O_Se–V_Se complex with the vacancy across the layer in free-standing monolayer 2H-MoSe₂ | HSE06 (remark: such sites, shapes and spins missed their lab check) | spin magnetic moment per supercell, charge state +1: 1 Bohr magnetons | nearest-neighbor O–Mo distance in charge state +1: 1.99 Å | q_Bader(O), charge state +1: -1.16 e | spin magnetic moment per supercell, charge state 0: 0.0 Bohr magnetons | nearest-neighbor O–Mo distance in charge state 0: 2.02 Å | q_Bader(O), charge state 0: -1.10 e
gaseous AlCpMe2 | PBE0-D3(BJ) | dipole moment: 0.92 D | HOMO energy level: -6.25 eV | computed ε_LUMO − ε_HOMO: 5.90 eV | E_ZPE: 406.3 kJ/mol | S°(298 K): 414 J/(mol K) | wavenumber of the strongest IR-active mode in the harmonic approximation: 832 1/cm
gas-phase reaction MoCp(allyl)(CO)2 + NH3 → MoCp(NH2)(CO)2 + propene | ωB97M-V//PBE0-D3(BJ) (remark: not checked against measurements; the barrier from the reactants' complex may be much higher) | HTS − ΣH(separated reactants) at 298 K, one step: 128.2 kJ/mol | one-step Gibbs free energy barrier at 298 K and 1 bar relative to the separated reactants: 172 kJ/mol | one-step Gibbs free energy barrier at 500 K and 1 bar relative to the separated reactants: 202 kJ/mol | one-step Gibbs free energy barrier at 700 K and 1 bar relative to the separated reactants: 233 kJ/mol
amorphous In-Ga-Zn-O (In:Ga:Zn = 3:1:1), O atom (bonded to 3 In and 1 Ga; to 2 In and 1 Ga without the defect; 2.85 Å from the defect) at an O vacancy (charge 0; the missing O was bonded to 3 In and 1 Ga; nearest metals In at 2.1 Å, In at 2.1 Å, Ga at 2.2 Å, In at 2.4 Å and In at 2.6 Å) | LAK on r2SCAN geometries (remark: such values missed their lab check; a learned potential made the glass; it may ionize in a larger cell) | ¹⁷O C_Q: 1.84 MHz
reaction IrH(PF3)4(g) + SiH3CH3(g) → IrSi(s) + 4 PF3(g) + 3/2 H2(g) + CH4(g) | RPBE//rev-vdW-DF2 (remark: this method missed its lab check, putting depositions too far uphill) | reaction energy from total electronic energies: 0.07 eV | ΔG_rxn (200 °C, each gas at 1 bar): -3.25 eV | ΔG_rxn (300 °C, each gas at 1 bar): -3.89 eV | ΔG_rxn (400 °C, each gas at 1 bar): -4.51 eV
surface reaction Ru(TMM)(CO)(ads) → Ru(CO)(ads) + TMM(ads) on Ru(101̄5), tmm: trimethylenemethane | harmonic transition-state theory on rev-vdW-DF2 (remark: this method missed its lab check on barriers) | log10 of the forward rate coefficient in s⁻¹ at 200 °C: 6.2 | log10 of the forward rate coefficient in s⁻¹ at 300 °C: 7.5 | log10 of the forward rate coefficient in s⁻¹ at 400 °C: 8.4 | log10 kb (s⁻¹ per site, unit coverages) at 300 °C: 7.1
an N vacancy in a stack of amorphous HfO2 between TiN(001) electrodes, 4.2 Å inside the electrode from interface 1, at a site bonded to 6 Ti, 8.6×10¹³ per cm² | PBEsol (remark: one site in one model; only its sign was checked against measurements) | change in the barrier to electrons at the gate electrode (positive when the effective work function goes up): 0.00 eV
subsurface interstitial N under the Al(111) surface, 2.0 N atoms/nm², most stable site 2.15 to 4.3 Å deep | r2SCAN+rVV10 on rescaled rev-vdW-DF2 geometries (remark: the same calculation in rev-vdW-DF2 missed its lab check on pure metals) | energy change on absorbing one nitrogen atom from NH₃ gas, leaving 3/2 H₂ in the gas phase (negative if energy is released): 0.03 eV | ΔE relative to on-surface N: 0.29 eV
single H_Al defect 2.3 Å beneath the Al-terminated (001) surface of θ-CuAl₂, H sits at the side of the vacancy, whose formation is included | rev-vdW-DF2 | H z-coordinate relative to the top atoms of the clean slab (positive towards vacuum): -1.51 Å | Δr(H) relative to the lattice site: 1.41 Å | d_min(H–Al): 1.76 Å | Bader charge on H: -0.88 e | maximum atomic displacement d_max in the host: 0.34 Å
low quartz (silica), Br_O center, spin magnetic moments of 1 and 0 μB in charge states 0 and -1, respectively | HSE06 (remark: from an extrapolated curve; such barriers missed their lab check, and real ones can be far lower) | classical barrier for hole capture at charge state -1 (configuration-coordinate diagram): 2.40 eV
amorphous-phase MgSiO₃, reaction Mg-O + HF → Mg-F + H-O of one molecule with one Mg-O bond, at one 2.02 Å bond picked for a low product, with the attacked Mg bonded to 5 O, and the leaving O to 1 Si and 2 Mg at angles of 91° and 137° to the bond | r2SCAN+rVV10 (remark: this method missed its lab check on reaction energies; a learned potential made the glass; other bonds change too; the search is unsure in glasses with a metal; counted from a lower form of the glass) | reaction energy relative to the gas-phase molecule and the pristine glass (negative = exothermic): -1.77 eV
NiMoP (P6̄2m, no. 189), r²SCAN geometry | LAK | ρλ along the a axis at constant λ: 16.2 ×10⁻¹⁶ Ω m² | ρ₀λ product along c (constant mean free path approximation): 17.8 ×10⁻¹⁶ Ω m² | ρλ (constant λ, from direction-averaged σ): 16.7 ×10⁻¹⁶ Ω m²
Σ29 (730)[001] symmetric tilt grain boundary in rock-salt TiN | r2SCAN | shortest N-N contact: 2.80 Å | minimum N-Ti internuclear distance: 1.97 Å | shortest Ti-Ti contact: 2.82 Å
gas-phase dissociative electron attachment e⁻ + Nb(OMe)3 → Nb(OMe)2 + OCH3⁻ | ωB97M-V//ωB97X-D3(BJ) (remark: not checked against measurements) | thermodynamic threshold (T = 0 K): 2.69 eV
OsY₃ (Pnma, no. 62), r2SCAN-relaxed structure, c < a < b | HSE06 + Boltzmann transport with a constant mean free path (remark: the same calculation in r2SCAN missed its lab check) | effective carrier density derived from the magnitude of the averaged Hall coefficient at 295 K: 1.21 ×10²² cm⁻³ | ratio of Hall mobility to mean free path (in nm) at 295 K: 1.56 cm²/Vs
gaseous Mg(OMe)2 | PBE0-D3(BJ) | dipole moment: 0.00 D | HOMO energy level: -7.08 eV | computed ε_LUMO − ε_HOMO: 5.99 eV | E_ZPE: 215.9 kJ/mol | S°(298 K): 360 J/(mol K) | wavenumber of the strongest IR-active mode in the harmonic approximation: 1292 1/cm
α-aluminum oxide, Hf_Al center, charge 0, 1 unpaired e⁻, defect conc. 1E20/cm³ | HSE06 (partly with r2SCAN force constants) + T-matrix and Boltzmann transport (remark: the same calculation in r2SCAN missed its lab check; leaves out scattering by the defect's spin or reorientation; the force constants are rough) | mean phonon-defect scattering rate at 2 THz (mass perturbation only): 4.0 ns⁻¹ | mean phonon-defect scattering rate at 3 THz (mass perturbation only): 62 ns⁻¹ | mean phonon-defect scattering rate at 4 THz (mass perturbation only): 550 ns⁻¹ | mean phonon-defect scattering rate at 6 THz (mass perturbation only): 85 ns⁻¹ | mean phonon-defect scattering rate at 8 THz (mass perturbation only): 69 ns⁻¹ | mean phonon-defect scattering rate at 12 THz (mass perturbation only): 42 ns⁻¹
O₃ on clean hexagonal La₂O₃(0001), molecular adsorbate, areal density 0.83 nm⁻² | rev-vdW-DF2//r2SCAN+rVV10 | Ead (negative values indicate attraction to the surface): -0.92 eV
NiAl (nickel monoaluminide) (Pm3̄m, no. 221), V_Ni–P complex, P coordinated by 8 Al and 6 Ni | RPBE on rescaled r2SCAN geometries (remark: not checked against measurements) | vacancy trapping energy of interstitial phosphorus neglecting zero-point energy (positive when trapping is favorable): 2.72 eV | P–vacancy binding energy (relative to interstitial P, positive for attraction, with r2SCAN ZPE correction): 2.76 eV
clean surface of amorphous HfO₂, reaction Hf(HCOO)3* + HCOOH(g) → Hf(HCOO)4* + H* (on O) at a top Hf atom (originally bonded to 5 O), 1.19 nm² surface cell | ωB97M-V//r2SCAN+rVV10 (remark: not checked against measurements; a state may be metastable; one patch of a glass that a learned potential made) | ligand-uptake reaction energy: -1.13 eV
fcc Cu(111)/rocksalt TaC(001)/fcc Cu(111) heterostructure with a TaC thickness of 4 atomic planes, films in order from the bottom, supercell of 9/5/9 surface cells, strained ≤ 1.3% to match, close-packed rows of each film at 16° then 16° to those of the film below, no misorientation between the two leads | PBEsol (remark: the same calculation in r2SCAN missed its lab check; an idealized interface) | work of adhesion Wad of the interface between TaC and the top Cu layer: 2.13 J m⁻²
interstitial H near the interface of amorphous Al2O3 on β-Ga2O3(-201), z = 1.1 Å into a-Al₂O₃ (z = 0 at interface 2), nearest bonded atoms 1 O at q = +1 and 1 Ga at q = -1 | HSE06 (remark: one site in one model; one charge is only metastable; the H stays a proton, with its electrons on the stack's own atoms; this method missed its lab check; includes rebonding) | vertical level above valence band of β-Ga2O3 (charge 0 to +1): 2.69 eV | E_relax after vertical transition (0 → +1): 2.61 eV | mass-weighted distortion ΔQ (+1/0): 6.9 amu^½ Å
InGaZnO₄ (amorphous, low density, 5.53 g/cm³), O atom (of a hydroxyl; neighbours Zn at 1.91 Å (which has 4 O), Zn at 1.97 Å (3 O); H at 1.002 Å; 1.0 Å from the defect) at interstitial H (charge -1; as a hydroxyl; nearest metals Zn at 2.4 Å, Zn at 2.5 Å, Zn at 2.7 Å, In at 3.2 Å and Ga at 3.3 Å) | r2SCAN (remark: such values missed their lab check; a learned potential made the glass; it may ionize in a larger cell; metals trap two of the electrons, and in HSE06 such forms are almost never as stable as charge +1; includes a lasting rearrangement of the glass; the sign means little, as η is near 1) | ¹⁷O C_Q: -3.75 MHz | asymmetry parameter η of the electric field gradient tensor: 0.91
gas-phase dissociative electron attachment e⁻ + MoCpCl(CO)2 → MoCl(CO)2 + Cp⁻ | B2GP-PLYP-D3(BJ)//ωB97X-D3(BJ) (remark: not checked against measurements; a ground state's spin is unsure) | thermodynamic threshold (T = 0 K): 2.61 eV